Within finite-field PBEsol, those unreacted O-H bonds that were held in place (11 per cell) around the step O-H* + SiMe3(NMe2) → O-SiMe3* + HNMe2 on α-quartz SiO2(0001) with 9.7 geminal silanols per nm² (1.4 nm² cell) (remark: not checked against measurements; the product may have lower forms; each bond is taken as a local mode) is found to have a total IR intensity of their stretching modes after the reaction step (electric field normal to the surface) of 71 km/mol.